Simulation summary

Calculations on CsTiICl₂ (P4/mmm, tetragonal) (-1.5% uniaxial strain along [100]) with PBE yield a near-Fermi-level density of states (DOS, window half-width ≈ 0.2 eV) of 0.697 states/eV per atom, a spin polarization near EF of 100 % and a maximum local spin moment of 1.454 μB.
With PBE, we obtain for TiNbCl₆ (Fm-3m, cubic) (at 4 GPa) a near-Fermi-level density of states (DOS, window half-width ≈ 0.2 eV) of 0.590 states/eV per atom.
Calculations on ordered Ni₂Ge₀.₅Sn₀.₅ (P-6m2, hexagonal) (at 7.5 GPa) with AM05 yield a near-Fermi-level density of states (DOS, window half-width ≈ 0.2 eV) of 0.599 states/eV per atom.
With LDA, we obtain for Ni₃Cu₃InBi (Pm, monoclinic) (+0.5% biaxial strain in the (001) plane) a near-Fermi-level density of states (DOS, window half-width ≈ 0.2 eV) of 0.528 states/eV per atom, a total energy per atom referenced to zero strain of 0.396 meV atom⁻¹ and a mean biaxial stress (tension positive) of 0.976 GPa.
Calculations on MnFePd₃Pt₃ (P2/m, monoclinic) (on the lattice of MnFePd3Ni3) with PBEsol yield a near-Fermi-level density of states (DOS, window half-width ≈ 0.2 eV) of 0.770 states/eV per atom, a spin polarization near EF of -5.48 % and a maximum local spin moment of 3.497 μB.
Calculations on Cu₆Ir₃Pt (P-6m2, hexagonal) (at 8 GPa) with LDA yield a near-Fermi-level density of states (DOS, window half-width ≈ 0.2 eV) of 0.855 states/eV per atom.
With PBE, we obtain for CaAgO₂ (Cmme, orthorhombic) (+2.4% uniaxial strain along [001]) a near-Fermi-level density of states (DOS, window half-width ≈ 0.2 eV) of 0.185 states/eV per atom.
With PBEsol, we obtain for C54 TiGe2 (Fddd) (+4.5% shear strain between [001] and [010]) a near-Fermi-level density of states (DOS, window half-width ≈ 0.2 eV) of 0.358 states/eV per atom, a total energy per atom referenced to zero strain of 6.281 meV atom⁻¹ and a shearing stress (τ) of 2.884 GPa.
Calculations on In₂NAs (R3m, rhombohedral) with PBE yield a near-Fermi-level density of states (DOS, window half-width ≈ 0.2 eV) of 0.184 states/eV per atom and an avg. Fermi velocity vF of 3.800 10⁵ m/s.
With r²SCAN+rVV10, we obtain for InCuNiSn (F-43m) a near-Fermi-level density of states (DOS, window half-width ≈ 0.2 eV) of 0.483 states/eV per atom and an avg. Fermi velocity vF of 7.326 10⁵ m/s.
Calculations on Na6ZnSn2 (C2/m) (+3.6% biaxial strain in the (010) plane, other dimensions held) with PBEsol yield a near-Fermi-level density of states (DOS, window half-width ≈ 0.2 eV) of 0.131 states/eV per atom, a total energy per atom referenced to zero strain of 8.062 meV atom⁻¹ and a mean biaxial stress (tension positive) of 1.304 GPa.
With PBE, we obtain for EuReSbBi (I4/mmm, tetragonal) (remark: doubtful) a near-Fermi-level density of states (DOS, window half-width ≈ 0.2 eV) of 0.970 states/eV per atom and a spin polarization near EF of 34.09 %.
With PBEsol, we obtain for Au₃CuSn₄ (P2/m, monoclinic) (-1.5% uniaxial strain along [001]) a near-Fermi-level density of states (DOS, window half-width ≈ 0.2 eV) of 0.332 states/eV per atom, a total energy per atom referenced to zero strain of 0.640 meV atom⁻¹ and a σ (uniaxial, tension positive) of -0.669 GPa.
With SCAN, we obtain for PtNiSi₂ (Pmc2₁, orthorhombic) (+2.4% uniaxial strain along [010]) a near-Fermi-level density of states (DOS, window half-width ≈ 0.2 eV) of 0.268 states/eV per atom.
Calculations on InNaO (P4/mmm, tetragonal) with MS2 yield a near-Fermi-level density of states (DOS, window half-width ≈ 0.2 eV) of 0.222 states/eV per atom.
With PBE, we obtain for Ta3W2Pt5 (P4/mmm) (-2.25% biaxial strain in the (001) plane) a near-Fermi-level density of states (DOS, window half-width ≈ 0.2 eV) of 0.662 states/eV per atom, a total energy per atom referenced to zero strain of 23.74 meV atom⁻¹ and a mean biaxial stress (tension positive) of -11.01 GPa.